We ran r²SCAN on the Ra-Ba compound RaBa3 (Pm-3m) and found that its volume is 69 Å³/atom.

We ran PBEsol, harmonic on NaLiF2 (R-3m) and found that its lowest optical phonon at Γ (negative if imaginary) by PBEsol is 185 cm⁻¹, its highest phonon at Γ without the LO shift by PBEsol is 459 cm⁻¹, its lowest phonon among the waves that double the cell (negative if imaginary) by PBEsol is 98 cm⁻¹, its most imaginary phonon (negative, or 0 if there is none) by PBEsol is 0 cm⁻¹, its top of the phonon spectrum by PBEsol is 562 cm⁻¹ and its mean phonon frequency by PBEsol is 256 cm⁻¹.